Computed values

compound; system; theory; remark; Cartesian interatomic force constant along the bond [eV/Å²]
AlN(0001) with a full mixed monolayer on the first-layer Al atoms (75% OH, 25% H₂O); "band of the O-H stretch of hydrogen-bonded OH2 bonded to Al (the 6th highest in wavenumber of 6 such; one mode per cell), cell covering 1.0 square nanometres"; r²SCAN+rVV10; "the slab has an unscreened polarization field; noisy force constants"; 24.2
hydroxylated β-Ga₂O₃(010) slab carrying 5.8 bridging and 5.8 terminal OH groups per square nanometer; "band of the O-H stretch of hydrogen-bonded OH bonded to two Ga (the 2nd highest in wavenumber of 4 such; 2 modes per cell), cell covering 1.4 square nanometres"; r²SCAN+rVV10; noisy force constants; 37.7
amorphous SiO₂ with a surface OH density of 4.1 nm⁻²; band of the symmetric C-H stretch of CH3 bonded to Si (2 modes per cell) at the reacting site after the step O-H* + SiMe3(NMe2) → O-SiMe2(NMe2)* + CH4, cell covering 1.5 square nanometres; r²SCAN+rVV10; "one small patch, and a learned potential made the glass; noisy force constants; the product may have lower forms"; 30.2